Computed values

Formula & Symmetry & Method & Result \\
\hline
ZnIn4 & I4/m & r2SCAN & Zn 3d PDOS at EF (states/eV/Zn atom) 0.006; In 5s PDOS at EF (states/eV/In atom) 0.13; In 5p PDOS at EF (states/eV/In atom) 0.30 \\
La4Pt7 & C222 & r2SCAN & La 5d PDOS at EF (states/eV/La atom) 0.61; La 4f PDOS at EF (states/eV/La atom) 0.063; Pt 5d PDOS at EF (states/eV/Pt atom) 0.20 \\
Ba2MnSnTe5 & Cmc21 & r2SCAN+rVV10 & Ba 5d PDOS at EF (states/eV/Ba atom) 0.021; Mn 3d PDOS at EF (states/eV/Mn atom) 0.075; Sn 5s PDOS at EF (states/eV/Sn atom) 0.011; Sn 5p PDOS at EF (states/eV/Sn atom) 0.007; Te 5s PDOS at EF (states/eV/Te atom) 0.002; Te 5p PDOS at EF (states/eV/Te atom) 0.10 \\
SrCaRh2N2 & P-4m2 & r2SCAN & Sr 4d PDOS at EF (states/eV/Sr atom) 0.19; Ca 3d PDOS at EF (states/eV/Ca atom) 0.16; Rh 4d PDOS at EF (states/eV/Rh atom) 0.60; N 2p PDOS at EF (states/eV/N atom) 0.28 \\
Y3Sc7Rh4 & #12 & r2SCAN & Y 4d PDOS at EF (states/eV/Y atom) 0.78; Sc 3d PDOS at EF (states/eV/Sc atom) 0.82; Rh 4d PDOS at EF (states/eV/Rh atom) 0.17 \\
Sc6Pt13In4 & Im-3m & r2SCAN & Sc 3d PDOS at EF (states/eV/Sc atom) 0.73; Pt 5d PDOS at EF (states/eV/Pt atom) 0.25; In 5s PDOS at EF (states/eV/In atom) 0.066; In 5p PDOS at EF (states/eV/In atom) 0.50 \\
As5Se8 & F-43m & r2SCAN+rVV10 & As 4s PDOS at EF (states/eV/As atom) 0.13; As 4p PDOS at EF (states/eV/As atom) 0.074; Se 4p PDOS at EF (states/eV/Se atom) 0.30 \\
Ag5Au4Ga & #2 & r2SCAN & Ag 4d PDOS at EF (states/eV/Ag atom) 0.046; Au 5d PDOS at EF (states/eV/Au atom) 0.081; Ga 4s PDOS at EF (states/eV/Ga atom) 0.12; Ga 4p PDOS at EF (states/eV/Ga atom) 0.49 \\
RhPd2Bi & #123 & r2SCAN & Rh 4d PDOS at EF (states/eV/Rh atom) 0.65; Pd 4d PDOS at EF (states/eV/Pd atom) 0.27; Bi 6s PDOS at EF (states/eV/Bi atom) 0.022; Bi 6p PDOS at EF (states/eV/Bi atom) 0.12 \\
Ba2Rh2Ga3 & #12 & r2SCAN & Ba 5d PDOS at EF (states/eV/Ba atom) 0.42; Rh 4d PDOS at EF (states/eV/Rh atom) 0.40; Ga 4s PDOS at EF (states/eV/Ga atom) 0.036; Ga 4p PDOS at EF (states/eV/Ga atom) 0.41 \\
NiIrPt2 & Cmmm & r2SCAN & Ni 3d PDOS at EF (states/eV/Ni atom) 0.64; Ir 5d PDOS at EF (states/eV/Ir atom) 1.00; Pt 5d PDOS at EF (states/eV/Pt atom) 0.56 \\
Ba2In4Sn3Ge & #115 & r2SCAN & Ba 5d PDOS at EF (states/eV/Ba atom) 0.25; In 5s PDOS at EF (states/eV/In atom) 0.096; In 5p PDOS at EF (states/eV/In atom) 0.22; Sn 5s PDOS at EF (states/eV/Sn atom) 0.047; Sn 5p PDOS at EF (states/eV/Sn atom) 0.24; Ge 4s PDOS at EF (states/eV/Ge atom) 0.052 \\
YAu & #62 & r2SCAN & Y 4d PDOS at EF (states/eV/Y atom) 1.05; Au 5d PDOS at EF (states/eV/Au atom) 0.056 \\
Ca3Ni4Si4 & #217 & r2SCAN & Ca 3d PDOS at EF (states/eV/Ca atom) 0.40; Ni 3d PDOS at EF (states/eV/Ni atom) 0.74; Si 3p PDOS at EF (states/eV/Si atom) 0.52 \\
La3TiN4 & #31 & r2SCAN & La 5d PDOS at EF (states/eV/La atom) 0.30; La 4f PDOS at EF (states/eV/La atom) 0.068; Ti 3d PDOS at EF (states/eV/Ti atom) 0.16; N 2p PDOS at EF (states/eV/N atom) 0.040 \\
Ca2Rh5AlSi2 & P4/mbm & r2SCAN & Ca 3d PDOS at EF (states/eV/Ca atom) 0.11; Rh 4d PDOS at EF (states/eV/Rh atom) 0.30; Al 3p PDOS at EF (states/eV/Al atom) 0.18; Si 3p PDOS at EF (states/eV/Si atom) 0.18 \\
TaPdAl & #107 & r2SCAN & Ta 5d PDOS at EF (states/eV/Ta atom) 0.46; Pd 4d PDOS at EF (states/eV/Pd atom) 0.29; Al 3p PDOS at EF (states/eV/Al atom) 0.13 \\
La3Pt4In2Ge2 & P-3m1 & r2SCAN & La 5d PDOS at EF (states/eV/La atom) 0.42; La 4f PDOS at EF (states/eV/La atom) 0.071; Pt 5d PDOS at EF (states/eV/Pt atom) 0.20; In 5s PDOS at EF (states/eV/In atom) 0.064; In 5p PDOS at EF (states/eV/In atom) 0.38; Ge 4s PDOS at EF (states/eV/Ge atom) 0.014 \\
SrRh4B & P6/mmm & r2SCAN & Sr 4d PDOS at EF (states/eV/Sr atom) 0.24; Rh 4d PDOS at EF (states/eV/Rh atom) 1.29; B 2p PDOS at EF (states/eV/B atom) 0.20 \\
LaNi2Ag3 & #191 & r2SCAN & La 5d PDOS at EF (states/eV/La atom) 0.59; La 4f PDOS at EF (states/eV/La atom) 0.044; Ni 3d PDOS at EF (states/eV/Ni atom) 0.29; Ag 4d PDOS at EF (states/eV/Ag atom) 0.049 \\
Co6GeSi & #123 & r2SCAN & Co 3d PDOS at EF (states/eV/Co atom) 0.49; Ge 4s PDOS at EF (states/eV/Ge atom) 0.036; Ge 4p PDOS at EF (states/eV/Ge atom) 0.21; Si 3p PDOS at EF (states/eV/Si atom) 0.20 \\
Sr2PtIn6 & #164 & r2SCAN & Sr 4d PDOS at EF (states/eV/Sr atom) 0.46; Pt 5d PDOS at EF (states/eV/Pt atom) 0.36; In 5s PDOS at EF (states/eV/In atom) 0.078; In 5p PDOS at EF (states/eV/In atom) 0.38 \\
NbMo3B4 & #38 & r2SCAN & Nb 4d PDOS at EF (states/eV/Nb atom) 0.46; Mo 4d PDOS at EF (states/eV/Mo atom) 0.73; B 2p PDOS at EF (states/eV/B atom) 0.084 \\
Ti5Ag & Cmmm & r2SCAN & Ti 3d PDOS at EF (states/eV/Ti atom) 0.63; Ag 4d PDOS at EF (states/eV/Ag atom) 0.059 \\